DFT results

Task: estimate the r²SCAN result for the (3 1 0) surface of Hf4TiN5 [I4/m] (top layer Hf4TiN5, then Hf4TiN5).
Answer: mean tensile surface stress (τ_11 + τ_22)/2 4.5 N/m

Task: estimate the r²SCAN result for the (1 1 1) surface of rock-salt YP [Fm-3m] (top layer half a layer of P, then Y).
Answer: mean tensile surface stress (τ_11 + τ_22)/2 -0.9 N/m

Task: estimate the r²SCAN result for the (0001) surface of ZrAuGa [P-6m2] (top layer half a layer of Zr, then Au).
Answer: mean tensile surface stress (τ_11 + τ_22)/2 -2.3 N/m

Task: estimate the r²SCAN result for the (001) surface of ZrCr2 [Cmcm] (ending in half a plane of Cr over Zr).
Answer: mean tensile surface stress (τ_11 + τ_22)/2 0.2 N/m

Task: estimate the r²SCAN result for the (0001) surface of Mg2PtSi [P63/mmc] (top layer Mg, then PtSi).
Answer: mean tensile surface stress (τ_11 + τ_22)/2 1.3 N/m

Task: estimate the r²SCAN result for the (0 0 1) surface of Ti [Fmmm] (top layer Ti, then Ti).
Answer: mean tensile surface stress (τ_11 + τ_22)/2 -0.9 N/m

Q: What does r²SCAN give for the (1 0 1) surface of Li2CuW2O8 [P-1] (top layer O, then Li)?
A: The mean tensile surface stress (τ_11 + τ_22)/2 is 0.3 N/m.

Q: What does r²SCAN give for the (1 0 0) surface of Y3Pt [Pnma] (top layer Y, then Pt)?
A: The mean tensile surface stress (τ_11 + τ_22)/2 is 1.1 N/m.

Q: What does r²SCAN give for the (0 0 1) surface of MgCdZn2S4 [I-42m] (top layer half a layer of Zn, then 2 S)?
A: The mean tensile surface stress (τ_11 + τ_22)/2 is -0.5 N/m.

Task: estimate the r²SCAN result for the (0001) surface of D019 Ti3Ga [P63/mmc] (top layer Ti3Ga, then Ti3Ga).
Answer: mean tensile surface stress (τ_11 + τ_22)/2 1.4 N/m

Q: What does r²SCAN give for the (0 0 1) surface of CaNi2As2 [I4/mmm] (top layer half a layer of Ca, then As)?
A: The mean tensile surface stress (τ_11 + τ_22)/2 is 1.3 N/m.

Q: What does r²SCAN give for the (100) surface of FePSe [P21/c] (ending in Se over Fe)?
A: The mean tensile surface stress (τ_11 + τ_22)/2 is 1.0 N/m.